{"compound": "H-terminated Si(001)-(2×1) under −1.5% in-plane strain", "system": "neutral S atom on Si's site, 2.29 nm² cell", "method": "r2SCAN+rVV10", "remark": "the dopant has lost some of that site's bonds", "mean length of the S atom's bonds to the host (in the second atomic layer) [Å]": 2.29}